Computed values

Q: What does GGA-PBE give for tetragonal zinc difluoride (+2.4% biaxial strain in the (001) plane, other dimensions held)?
A: The conduction-band effective mass is 0.44 m_0.

Q: What does GFN1-xTB (tight binding) give for Ag3 I4 Na1 (P-43m) (-0.75% biaxial strain in the (001) plane)?
A: The conduction-band effective mass is 0.27 m_0.

Task: estimate the DFT-LDA result for Cs1 Rb1 Sc2 Se4 (C2/m) (remark: doubtful).
Answer: conduction-band effective mass 0.63 m_0

Q: What does GGA-PBE give for Ga1 N3 Y2 (Cm)?
A: The conduction-band effective mass is 0.28 m_0.

Task: estimate the GGA-PBE result for Al2PAs (P3m1) (+3% uniaxial strain along [0001], other dimensions held).
Answer: conduction-band effective mass 0.34 m_0

Task: estimate the GGA-PBE result for an atomically thin sheet of indium(I) iodide.
Answer: conduction-band effective mass 0.24 m_0

Task: estimate the GGA-PBE result for Hf1 S8 Zr3 (P-43m).
Answer: conduction-band effective mass 0.39 m_0

Q: What does r²SCAN give for Al1 Ga3 Sb4 (P3m1)?
A: The conduction-band effective mass is 0.05 m_0.

Task: estimate the PBE+D3(BJ) result for C1 Ge1 K4 S6 (P-62m).
Answer: conduction-band effective mass 1.14 m_0

Task: estimate the DFT-LDA result for Br1 I2 Pb1 Rb1 (Pmmm).
Answer: conduction-band effective mass 0.23 m_0

Task: estimate the GGA-PBE result for Cd2 O6 Sn1 Ti1 (R3).
Answer: conduction-band effective mass 0.31 m_0

Experiment gives Bi4 Ge1 Te7 (P-3m1) an electron mass of 0.27 m_e (conductivity mass, strongly degenerate n-type, reflectivity).
Task: estimate the DFT-LDA result for Bi4 Ge1 Te7 (P-3m1) (+2.25% shear strain between [11-20] and [1-100]).
Answer: conduction-band effective mass 0.11 m_0

Q: What does GGA-PBEsol give for tetragonal zirconium oxysulfide (-2.4% biaxial strain in the (110) plane)?
A: The conduction-band effective mass is 0.39 m_0.

Q: What does rev-vdW-DF2 give for In1 O3 Sc1 (P6_3/mmc) (+1.5% biaxial strain in the (0001) plane, other dimensions held)?
A: The conduction-band effective mass is 0.29 m_0.

Task: estimate the DFT-LDA result for In1 N4 Sc2 Y1 (I-4m2).
Answer: conduction-band effective mass 0.26 m_0

Q: What does DFT-LDA give for B1 In2 N3 (P6_3mc)?
A: The conduction-band effective mass is 0.09 m_0.